compound, space group, method, alloy formation enthalpy from the R-3m parent compounds AgInO2 and AgGaO2 [meV per atom]
monoclinic Ag3InGa2O6, #12, LDA, 11.91